Computed values

Q: What does r2SCAN give for Sr2Sc2O5 [#12] (at 2.5 GPa)?
A: The lowest zone-center optical phonon frequency (negative if imaginary) is 118.9 cm^-1, the mean electronic dielectric constant ε_∞ is 3.942 and the directionally averaged long-wavelength refractive index is 1.986.

Q: What does PET-OMat-S (machine-learned potential) give for V2Ni [#164]?
A: The lowest zone-center optical phonon frequency (negative if imaginary) is 69.72 cm^-1.